According to MS-PBEl, CsKAg2Te2 (space group P-3m1) has a hole effective mass (harmonic mean over directions) of 0.142 m₀.
At the r2SCAN level, NaAlS2 (space group C2) shows a hole effective mass (harmonic mean over directions) of 1.941 m₀.
According to HLE17, monoclinic PoSe2 (space group C2/m, No. 12) has a hole effective mass (harmonic mean over directions) of 0.320 m₀.
At the HSE06 level, rhombohedral NaAgPbSnCl6 (space group R3, No. 146) shows a hole effective mass (harmonic mean over directions) of 1.220 m₀ and a ΔE_mix vs. R3 Na2PbSnCl6 and R3 Ag2PbSnCl6 of 3.363 meV per atom.
At the EV93 level, Cs3RbHFBr2 (space group Pm) (remark: doubtful) shows a hole effective mass (harmonic mean over directions) of 2.854 m₀.
At the rVV10 level, rhombohedral MgSnS3 (space group R-3, No. 148) shows a hole effective mass (harmonic mean over directions) of 0.830 m₀, a G_Hill of 27.14 GPa, an E_VRH of 71.63 GPa, an elastic modulus C11 of 112.8 GPa and an elastic modulus C12 of 54.61 GPa.
At the rev-vdW-DF2 level, trigonal Al2BPAs2 (space group P3m1, No. 156) shows a hole effective mass (harmonic mean over directions) of 0.248 m₀.
According to PBEsol, ZnTa2O6 (space group C2/m) (remark: doubtful) has a hole effective mass (harmonic mean over directions) of 1.872 m₀.
At the PBEsol level, triclinic Li6Cl2IBr3 (space group P1, No. 1) (remark: doubtful) shows a hole effective mass (harmonic mean over directions) of 1.386 m₀.
According to PBEsol, tetragonal BaSrSn2N4 (space group I-4, No. 82) has a hole effective mass (harmonic mean over directions) of 0.956 m₀, a G_Hill of 30.25 GPa, an E_VRH of 81.38 GPa, a highest Γ-point phonon frequency of the simulation cell of 652.2 1/cm, a ν (Hill average) of 0.345 and a v_L (polycrystal) of 4.558 km s⁻¹.
At the vdW-DF2 level, BaLaCuS2Se (space group Cmcm) shows a hole effective mass (harmonic mean over directions) of 0.834 m₀.
According to PBEsol, orthorhombic PbCd4Te4Se (space group Imm2, No. 44) has a hole effective mass (harmonic mean over directions) of 2.616 m₀ and a highest Γ-point phonon frequency of the simulation cell of 171.2 1/cm.
At the BEEF-vdW level, HfZr3Cl8 (space group R3m) shows a hole effective mass (harmonic mean over directions) of 0.679 m₀, a G_Hill of 18.66 GPa, an E_VRH of 47.00 GPa, an elastic modulus C11 of 125.6 GPa, an elastic modulus C12 of 21.94 GPa and an elastic modulus C13 of 8.82 GPa.
At the PBEsol level, cubic LiTaRuSi (space group F-43m, No. 216) shows a hole effective mass (harmonic mean over directions) of 0.610 m₀, a G_Hill of 98.60 GPa, an E_VRH of 254.4 GPa, an elastic modulus C11 of 281.2 GPa and an elastic modulus C12 of 162.4 GPa.
At the LDA level, tetragonal Rb2ZnH4 (space group I4/mmm, No. 139) shows a hole effective mass (harmonic mean over directions) of 0.477 m₀, a G_Hill of 15.15 GPa, an E_VRH of 37.84 GPa, an elastic modulus C11 of 50.90 GPa and an elastic modulus C12 of 21.93 GPa.
According to PBEsol, triclinic NaLa2TaS5O (space group P1, No. 1) has a hole effective mass (harmonic mean over directions) of 0.645 m₀, a G_Hill of 21.36 GPa, an E_VRH of 55.50 GPa, a highest Γ-point phonon frequency of the simulation cell of 559.3 1/cm, a ν (Hill average) of 0.299 and a v_L (polycrystal) of 3.843 km s⁻¹.
At the r2SCAN level, cubic HgPb3S4 (space group P-43m, No. 215) (remark: doubtful: the gap is so narrow that the bands may be inverted) shows a hole effective mass (harmonic mean over directions) of 0.830 m₀.
At the PBEsol level, Zn2BiSbO6 (space group R-3) shows a hole effective mass (harmonic mean over directions) of 1.297 m₀, a G_Hill of 53.69 GPa, an E_VRH of 142.8 GPa, an elastic modulus C11 of 253.8 GPa and an elastic modulus C12 of 120.6 GPa.
At the vdW-DF2 level, KHBr2 (space group R-3m) (remark: doubtful: it relaxed to a cell whose proportions differ from the given one's by over 8%) shows a hole effective mass (harmonic mean over directions) of 2.136 m₀, an elastic modulus C11 of 11.34 GPa, an elastic modulus C12 of 11.47 GPa, an elastic modulus C13 of 13.95 GPa and an elastic modulus C33 of 31.17 GPa.
At the OFR2 level, orthorhombic Y4GaAs5 (space group Imm2, No. 44) (remark: doubtful) shows a hole effective mass (harmonic mean over directions) of 1.056 m₀.
According to optB88-vdW, HgHCl (space group P1) has a hole effective mass (harmonic mean over directions) of 1.318 m₀.
At the r2SCAN level, Al3InSnO8 (space group Cm) (remark: doubtful) shows a hole effective mass (harmonic mean over directions) of 3.851 m₀.
At the PBEsol level, monoclinic Mg2ZnSSeTe (space group C2, No. 5) (remark: doubtful) shows a hole effective mass (harmonic mean over directions) of 0.421 m₀.
At the r²SCAN+D4 level, MgAsO3 (space group R-3) shows a hole effective mass (harmonic mean over directions) of 2.065 m₀.